Computed values

amorphous Si₀.₇₉Al₀.₂₁O₁.₉ | r2SCAN with HSE06's shift (remark: a learned potential made the glass) | calculated band gap energy by the Tauc method 6.87 eV | RI at 633 nm 1.492
amorphous silicon zirconium aluminum oxynitride (Zr/(Si+Zr+Al) = 0.23, Al/(Si+Zr+Al) = 0.14, N/(N+O) = 0.57) | r2SCAN with HSE06's shift (remark: a learned potential made the glass) | calculated band gap energy by the Tauc method 3.73 eV | RI at 633 nm 2.035
amorphous Hf₀.₆₆Ti₀.₁₉Zr₀.₁₅O₂ | r2SCAN with HSE06's shift (remark: a learned potential made the glass) | calculated band gap energy by the Tauc method 4.45 eV | RI at 633 nm 2.169
amorphous Zr₀.₆Nb₀.₃₁Hf₀.₀₉O₂.₁₅₅ | r2SCAN with HSE06's shift (remark: a learned potential made the glass) | calculated band gap energy by the Tauc method 4.25 eV | RI at 633 nm 2.214
glassy Si–B–Ge–O (19.5 at.% Si, 12.4 at.% B, 3.5 at.% Ge and 64.6 at.% O) | r2SCAN with HSE06's shift (remark: a learned potential made the glass) | calculated band gap energy by the Tauc method 6.31 eV | RI at 633 nm 1.485
amorphous Ge₀.₁₇Sb₀.₂Te₀.₁₆S₀.₄₇ | r2SCAN with HSE06's shift (remark: a learned potential made the glass; this method failed a lab check: Tauc gap, between like materials) | calculated band gap energy by the Tauc method 1.41 eV
amorphous aluminum silicon yttrium oxynitride (Si/(Al+Si+Y) = 0.27, Y/(Al+Si+Y) = 0.25, N/(N+O) = 0.2) | r2SCAN with HSE06's shift (remark: a learned potential made the glass) | calculated band gap energy by the Tauc method 5.10 eV | RI at 633 nm 1.821
amorphous silicon yttrium magnesium oxynitride (Y/(Si+Y+Mg) = 0.3, Mg/(Si+Y+Mg) = 0.13, N/(N+O) = 0.55) | r2SCAN with HSE06's shift (remark: a learned potential made the glass) | calculated band gap energy by the Tauc method 4.23 eV | RI at 633 nm 1.983